DFT results

Formula, Symmetry, Functional, Theoretical energy gap [eV]
ordered Ba1.5Ca0.5HfSe4, "P-3m1, No. 164", r²SCAN, 2.2